First-principles data

the product complex of the gas-phase ligand exchange B(CH3)3 + AlH3 → BH(CH3)2 + AlH2(CH3) (singlet) was studied in PW6B95-D3(BJ)//ωB97X-D3(BJ) (remark: not checked against measurements), where its ΔH(298 K) relative to separated reactants equals -118.0 kJ mol⁻¹.
the reactant complex of the gas-phase ligand exchange Rh(C2H4)2Cp + AlH3 → RhH(C2H4)2 + AlH2Cp (singlet spin state) was studied in r²SCAN-D4//ωB97X-D3(BJ) (remark: not checked against measurements), where its ΔH(298 K) relative to separated reactants equals -67.3 kJ mol⁻¹.
the product complex for the gas-phase abstraction reaction MoCl$_4$ + CH$_3$ → MoCl$_3$ + CH$_3$Cl (quartet electronic state) was studied in PW6B95-D3(BJ)//ωB97X-D3(BJ) (remark: not checked against measurements), where its ΔH(298 K) relative to separated reactants equals -43.2 kJ mol⁻¹.
the reactant complex of the gas-phase abstraction Ru(C2H5)Cp(CO)2 + CH3 → Ru(CH3CH)Cp(CO)2 + CH4 (doublet) was studied in r²SCAN-D4//ωB97X-D3(BJ) (remark: not checked against measurements), where its ΔH(298 K) relative to separated reactants equals -2.4 kJ mol⁻¹.